* α-cristobalite SiO2(101) slab terminated with chlorine at 4.9 atoms/nm², reaction Mo(CO)6 → Mo(CO)5* + CO, supercell area of 1.63 nm²: optB88-vdW//r2SCAN+rVV10 (remark: not checked against measurements) reaction energy (from the separated reactants to the adsorbed products) 0.65 eV, reaction energy (from the separated reactants to the separated products) 0.87 eV, desorption energy of the gaseous product 0.22 eV
* isolated slab with 3 metal-atom layers built from bulk antipolar Pbca HfO2 in the (100) orientation, pristine surface, indexed using lattice parameters 10.0, 5.2 and 5.0 Å: LDA on r2SCAN+rVV10 geometries (remark: not checked against measurements; it may have no barrier to the lower form; only metastable) surface energy (mean of both faces) 2.51 J/m2, energy relative to the bulk monoclinic (P21/c) phase 1402.0 meV per cation, magnitude of the difference between its faces' vacuum levels 0.22 eV